{"formula": "the reaction Ni(CH2CHCH2)2* → Ni(CH2CHCH2)(CH2CHCH)* + H* on Si-terminated NiSi2(111) precovered with 7.8 H per nm²", "case": "1.15 nm² cell", "xc": "r2SCAN+rVV10//rev-vdW-DF2", "remark": "the same calculation in rev-vdW-DF2 missed its lab check on clean surfaces' barriers; the barrier may be too high, as the path starts above the reactants' lowest state; the layer rearranges into a higher form than its reference, and a lower one may exist", "energy of the transition state relative to the gas-phase reactant [eV]": 0.19, "energy of the transition state less that on the clean surface, both relative to the gas [eV]": 1.98}
{"formula": "adsorbed CH3O on Ir(211) (cyclopentadienyl precoverage 1.6 nm⁻²)", "case": "1.82 nm² cell", "xc": "optB88-vdW//rev-vdW-DF2", "remark": "the same calculation in rev-vdW-DF2 missed its lab check on clean surfaces; the clean surface's cell may differ in width", "change in adsorption energy from the clean surface (positive if weaker) [eV]": 0.11}
{"formula": "second transition state in the aqueous oxidation of the Si-H bond of SiH(GeH3)2-H (a cluster model of SiGe) by H2O2 with F⁻", "case": "3 further explicit waters, etchant at 1 mol/L, its parts already together, multistep oxidation; at this point: H-O forms, Si-H breaks, O-O breaks and H transfer", "xc": "ωB97M-V/SMD//B3LYP-D4", "Si-H Wiberg bond order (bond to the leaving group)": 0.65, "intrinsic atomic orbital charge on the central Si [e]": 0.61, "intrinsic atomic orbital charge on the leaving H [e]": -0.11}
{"formula": "amorphous InGaZnO4 (cooled at 270 K/ps)", "case": "In atom (with a share of the trapped electrons; neighbours O at 2.10, 2.13, 2.26 and 2.47 Å; nearest metal In at 2.75 Å; 2.95 Å from the defect) at interstitial H (charge -1; as a hydroxyl; nearest metals Zn at 2.3 Å, Zn at 2.4 Å, In at 3.0 Å, Ga at 3.0 Å and In at 3.0 Å)", "xc": "r²SCAN", "remark": "such values missed their lab check, which had only other elements; a learned potential made the glass; metals trap two of the electrons, and in HSE06 such forms are almost never as stable as charge +1", "quadrupole coupling C_Q of ¹¹⁵In [MHz]": -352, "field-gradient asymmetry η": 0.65}
{"formula": "the reaction Si3H8* → SiH3SiH2* + SiH3* on Ni/Si-terminated NiSi(111) precovered with 1.7 CH2CHCH2 per nm²", "case": "1.16 nm² cell", "xc": "optB88-vdW//rev-vdW-DF2", "remark": "not checked against measurements", "reaction energy (each species adsorbed separately) [eV]": -1.26}
{"formula": "clean In0.5Ga0.5As(110) surface after uptake of 16.5 Cl atoms/nm²", "case": "removal of one surface atom as AsCl3(g), 1.46 nm² cell", "xc": "HSE06//r2SCAN+rVV10", "remark": "not checked against measurements; a rebuilt layer, which a real surface needn't reach; an upper bound; the alloy is an ordered stand-in", "removal energy (at the easiest site found, with any ligands taken from the surface) [eV]": 0.88}
{"formula": "ZnF2(110)", "case": "ligand transfer F* + BBr3 → Br* + BFBr2, which hands Br to a top Zn atom (originally bonded to 5 F), 1.65 nm² cell", "xc": "ωB97M-V//r2SCAN+rVV10", "remark": "r2SCAN+rVV10 missed its lab check on barriers; a higher saddle may lie on the way; a lower path may exist; a more strongly bound state lies off this path; the product has a lower form", "overall barrier (largest rise from any state to a later one, desorption included) [eV]": 0.84}
{"formula": "CH3CCH3 surface species on a Ni2Al3(10-11) slab with aluminum termination", "xc": "rev-vdW-DF2", "shortest bond from adsorbate C to surface Al [Å]": 2.06, "C-H bond length within the adsorbate [Å]": 1.11, "C-C bond length within the adsorbate [Å]": 1.53}
{"formula": "amorphous In-Zn-O with In:Zn = 2:1", "case": "In atom (with a share of the trapped electrons; neighbours O at 2.09, 2.14, 2.17 and 2.31 Å; nearest metal In at 2.83 Å; 2.7 Å from the defect) at interstitial H (charge -1; as a hydroxyl; nearest metals Zn at 2.4 Å, In at 2.6 Å, In at 2.7 Å, Zn at 2.8 Å and In at 2.9 Å)", "xc": "r²SCAN", "remark": "a learned potential made the glass; it may ionize in a larger cell; metals trap two of the electrons, and in HSE06 such forms are almost never as stable as charge +1; includes a lasting rearrangement of the glass", "gain of s electrons in the atom's sphere (relative to the same atom without the defect)": 0.11}
{"formula": "amorphous HfO2 capped with amorphous La2O3", "case": "O atom (bonded to 3 La at 2.26 to 2.37 Å; 3.8 Å from the defect's centre; 6.2 Å into the amorphous La2O3 from the interface) at an O vacancy (charge +1; spin moment 1 μB; 3.5 Å into the amorphous La2O3 from the interface) in a stack", "xc": "r2SCAN ΔSCF on HSE06 geometries", "remark": "atoms' shifts narrowly missed their lab check; one small model of the interface; the mean of any spin-split line", "core-level O 1s binding-energy shift (relative to the mean line inside the amorphous La2O3 without the defect) [eV]": -0.16}
{"formula": "HfO2", "sg": "Pca21", "case": "C on O's site next to a vacancy of O, charge +1, spin 1/2, on the O site with 4 Hf at a mean 2.18 Å and the O site with 4 Hf at a mean 2.18 Å, about C1 symmetry, nucleus: Hf with 6 O at 2.06 to 2.34 Å and 1 C at 2.44 Å, 2.44 Å from the atom with the most spin", "xc": "HSE", "remark": "this charge is never the stable one; the electron may be partly the host's own; the isotropic part lacks core polarization", "isotropic ¹⁷⁷Hf hyperfine coupling a [MHz]": 33.7, "axial ¹⁷⁷Hf hyperfine coupling b (A∥ = a + 2b) [MHz]": 7.44}
{"formula": "dissociation of adsorbed HCHO into adsorbed HCO and H on F-precovered Ru(0001) (11.8 F atoms per nm²)", "case": "1.02 nm² cell", "xc": "harmonic transition-state theory on rev-vdW-DF2", "remark": "this method missed its lab check on clean surfaces' barriers; the barrier may be far too high, as the path may not begin at the reactant's lowest pose; any barrier to entering the layer is left out", "log10 of the reaction probability per collision from the gas (300 °C, if the layer doesn't block it)": -1.7}